Calculated properties

Crystal & Symmetry & Method & Shortest distance from Pd to its first shell of neighbours [Å] & Longest distance from Pd to its first shell of neighbours [Å] \\
\hline
Pt3PdGeSi3 & Pm & r2SCAN & 2.463 & 2.998 \\